Simulation summary

formula  space group  functional  electronic density of states near the Fermi level (within about 0.2 eV) [states/eV per atom]  mean Fermi speed [10⁵ m/s]
trigonal yttrium monobromide  #164  LDA  1.380  2.030